Computed values

PW6B95-D3(BJ)//ωB97X-D3(BJ) gives the gas-phase reaction HfCpCl3 + Si(OH)2(OSiH3)2 → Hf(OSi(OH)(OSiH3)2)Cl3 + CpH (second reactant: a molecular model of a geminal silanol; surface modeled: silica) (remark: not checked against measurements; the new group bends back onto the metal, which a surface may not allow) a ΔH of reaction at 298 K of 6.0 kJ mol⁻¹.
harmonic transition-state theory on r2SCAN+rVV10//rev-vdW-DF2 predicts that RuO$_3$* dissociation to RuO$_2$* + O* at the (10-15) surface of ruthenium (remark: the same calculation in rev-vdW-DF2 missed its lab check on barriers; the barrier may be too low, as DFT didn't follow the whole path) has a decadic logarithm of the forward rate coefficient in s⁻¹ at 200 °C of 11.4, a decadic logarithm of the forward rate coefficient in s⁻¹ at 300 °C of 11.7, a decadic logarithm of the forward rate coefficient in s⁻¹ at 400 °C of 11.9, a log10 k$_b$ (s⁻¹ per site, unit coverages) at 300 °C of 2.0 and a log10 of the fraction of gas-phase collisions with the surface that lead to reaction at 300 °C of 0.0.
r2SCAN gives an O atom (bonded to 1 In, 1 Ga and 2 Zn; 2.81 Å from the defect) at interstitial H (charge -1; as H on metal; nearest metals Zn at 1.6 Å, Zn at 1.7 Å, In at 2.7 Å, In at 3.4 Å and Ga at 3.6 Å) in amorphous In-Ga-Zn-O (In:Ga:Zn = 5:1:6) (remark: such values missed their lab check; a learned potential made the glass; usually not the lowest form at this charge; includes a lasting rearrangement of the glass) an electric quadrupole coupling constant C_Q of the O-17 nucleus of 1.70 MHz and a η (EFG) of 0.88.
HSE06+rVV10 on r2SCAN+rVV10 geometries predicts that one magnesium atom on an unsupported hexagonal BN monolayer with a 21.8° tilt boundary of five- and seven-membered rings, with B-B bonds (remark: not checked against measurements) has a penetration barrier from above, relative to the landing site of 4.86 eV and an activation energy for passing through the sheet from below, starting from the landing site of 4.83 eV.
r2SCAN+rVV10 predicts that the ligand transfer F* + SiCl4 → Cl* + SiFCl3, which hands Cl to a top Al atom (originally bonded to 4 F and 2 O) on AlOF (amorphous) (1.39 nm² surface cell) (remark: one site of one small amorphous model; the starting site has a lower form) has an interatomic Cl-Al distance in the activated complex (bond made by the reaction) of 2.42 Å, an interatomic Si-F distance in the activated complex (bond made by the reaction) of 1.79 Å, a Si-Cl separation at the saddle point (bond broken in the reaction) of 2.34 Å, a F-Al separation at the saddle point (bond broken in the reaction) of 3.15 Å and a lower bound on ν‡, the imaginary frequency at the saddle point of 51 cm-1.
transition-state theory on HSE06-D3(BJ)//r2SCAN+rVV10 gives the reaction [C6H6N]* + Mo(cht)(CO)3 → [C6H6N]Mo(cht)(CO)2* + CO (Mo(cht)(CO)3 = tricarbonyl(cycloheptatriene)molybdenum) at a full inhibitor layer of aniline (bound by aniline + OH* → C6H6N* + H2O; 4.5 per nm²), less one molecule per cell, on amorphous Al2O3 with 7.2 OH per nm² (1.11 nm² cell, gas at 10 Pa) (remark: not checked against measurements; a spectator ligand has slipped on or left its metal; from a constrained structure, not a true saddle; one patch of a glass that a learned potential made; the slab has a lower form; with estimated vibrations) a log10(r$_{net}$ / s⁻¹) per site at 150 °C, competing reactions neglected of -22.3, a log10(r$_{net}$ / s⁻¹) per site at 250 °C, competing reactions neglected of -18.5 and a log10(r$_{net}$ / s⁻¹) per site at 350 °C, competing reactions neglected of -15.9.
RPBE//rev-vdW-DF2 predicts that Rh(C(CHCH$_3$)CHCHCHCH)(CO)$_2$ (with cyclic C(CHCH$_3$)CHCHCHCH) adsorbed on the Rh(111) slab (remark: the same calculation in rev-vdW-DF2 missed its lab check; a ligand is bound by another atom than usual; some starts fell apart, so it may be short-lived) has an energy of formation from Rh(s), CH$_4$(g), H$_2$O(g) and H$_2$(g) of 11.17 eV.
rev-vdW-DF2 gives SiH2Cl2 adsorbed on Ni/Si-terminated NiSi(111) precovered with 2.6 Si per nm² (1.16 nm² cell) a Cl–Si bond length in the adsorbate of 2.06 Å and a Si–H bond length in the adsorbate of 1.48 Å.